DFT results

According to PBEsol on HSE06 geometries, Sc on Ga's site next to a vacancy of N in wurtzite GaN [P63mc] (charge -1, spin 1, about Cs symmetry, nucleus: Ga with 4 N at 1.92 to 1.95 Å, 5.42 Å from the atom with the most spin, mean of 2 alike) (remark: the ground state is unsure) has a C_Q(⁶⁹Ga) of -5.15 MHz and a Voronoi spin population of the atom of 0.012 electrons.
According to r2SCAN on HSE06 geometries, a nearest-neighbor Ti(Ga)–Ca(Ga) pair in β-Ga2O3 (charge +1, spin 1/2, on the Ga site with 6 O at a mean 2.00 Å and the Ga site with 6 O at a mean 2.00 Å, about C1 symmetry, nucleus: Ga with 6 O at 1.94 to 2.08 Å, 4.39 Å from the atom with the most spin) has a C_Q(⁶⁹Ga) of 12.1 MHz and a Voronoi spin population of the atom of 0.000 electrons.